First-principles data

| crystal | system | theory | participation of the named motion in the band [%] |
|---|---|---|---|
| hydroxylated (101) face of α-cristobalite SiO2 with 4.9 OH nm⁻² present as single silanols | band of the bend of OH bonded to Si (mixed with the motion of the slab's own bonds; Si-O stretch of OH bonded to Si; the higher in wavenumber of 2 such; 3 modes per cell) at the reacting site before the step O-H* + HfBr4 → O-HfBr3* + HBr, 1.6 nm² cell | r2SCAN+rVV10 | 58 |